corundum (Al2O3), H interstitial paired with Al-site Zn, spin-polarized, total moment 1 μB at charge state +1 and 0 μB at charge state 0; HSE06 (remark: such values missed their lab check); Franck–Condon shift dFC in charge state +1, from the geometry of charge state 0 0.86 eV; Huang–Rhys factor on the q = +1 potential energy surface, starting from the q = 0 structure 15; effective vibrational energy ħΩ of the charge +1 state along the +1/0 configuration coordinate 41 meV; Franck–Condon shift dFC in charge state 0, from the geometry of charge state +1 1.47 eV; Huang–Rhys factor on the q = 0 potential energy surface, starting from the q = +1 structure 26; effective vibrational energy ħΩ of the charge 0 state along the +1/0 configuration coordinate 49 meV
detachment of acac from SiH in SiHOC(CH3)(CHC(CH3)(O))* on Ru(10-11), with both fragments remaining adsorbed, acac: acetylacetonate; rev-vdW-DF2 (remark: not checked against measurements); energy change of the surface reaction, each species adsorbed on its own -0.87 eV